compound & symmetry & method & result \\
\hline
NH4Fe(HCO2)Cl2 & C2/c & r²SCAN+U+rVV10 & average Bader volume of N 16.1 Å^3; average Bader volume of H 3.4 Å^3; average Bader volume of Fe 10.3 Å^3; average Bader volume of C 6.6 Å^3; average Bader volume of O 15.8 Å^3; average Bader volume of Cl 29.9 Å^3 \\
CaNi6P4 & P-6m2 & r²SCAN & average Bader volume of Ca 11.2 Å^3; average Bader volume of Ni 10.6 Å^3; average Bader volume of P 14.8 Å^3 \\
C12H7Br2N & P21, No. 4 & r²SCAN+rVV10 & average Bader volume of C 10.2 Å^3; average Bader volume of H 6.0 Å^3; average Bader volume of N 14.0 Å^3; average Bader volume of Br 35.3 Å^3 \\
AsB2Mg2Ni5 & P4/mbm, No. 127 & r²SCAN & average Bader volume of Mg 5.1 Å^3; average Bader volume of Ni 13.1 Å^3; average Bader volume of B 9.0 Å^3; average Bader volume of As 16.8 Å^3 \\